Simulation summary

Q: What does transition-state theory on r²SCAN+rVV10 give for the reaction CHO2* + H2O → HCOOH + OH* at a full inhibitor layer of HCOOH (bound by HCOOH + OH* → CHO2* + H2O; 4.1 per nm²) on amorphous SiO2 with 4.1 OH per nm² (1.45 nm² cell, gas at 10 Pa) (remark: this method missed its lab check on layers' densities and losses; one patch of a glass that a learned potential made; the loss may only thin the layer; the reference surface relaxed to a lower form; the slab has a lower form)?
A: The log10 of the net rate per site in s⁻¹ at 150 °C, ignoring competing reactions is 2.9, the log10 of the net rate per site in s⁻¹ at 250 °C, ignoring competing reactions is 2.4, the log10 of the net rate per site in s⁻¹ at 350 °C, ignoring competing reactions is 2.0 and the log10 of the net rate per site in s⁻¹ at 450 °C, ignoring competing reactions is 1.7.

Task: estimate the r²SCAN on HSE06 geometries result for Al on Ga's site next to a vacancy of Zn in InGaZnO4 (P2/m) (Ga and Zn ordered in rows, charge -1, spin 1/2, about C1 symmetry, nucleus: O with 2 Ga at 1.87 to 2.15 Å and 2 Zn at 2.00 to 2.03 Å, 2.54 Å from the atom with the most spin) (remark: this charge is never the stable one).
Answer: e²qQ/h for ¹⁷O -2.60 MHz and net unpaired spin inside the atomic Voronoi polyhedron 0.080 electrons